DFT results

Zn6S5Se (P3m1), As substituting for S (site 3 of 5), 1 in 20 | PBE+D3 (remark: doubtful: the moment doesn't fit the electron count, so bands are partly filled on this k-mesh) | calculated largest spacing between adjacent energy levels near the Fermi level: 1.532 eV | calculated E_gap (HOMO-LUMO): 0.000 eV